{"compound": "InGaS₂", "space_group": "#186", "method": "r2SCAN+D4", "V/N [Å³ per atom]": 24.0}
{"compound": "Ta₂WSn", "space_group": "#40", "method": "r2SCAN-L", "V/N [Å³ per atom]": 18.0}
{"compound": "WAl₃", "space_group": "#69", "method": "HSE06", "V/N [Å³ per atom]": 14.9}
{"compound": "AuIn₄Sb", "space_group": "#166", "method": "PET-MAD-S 1.6 (machine-learned potential)", "V/N [Å³ per atom]": 27.0}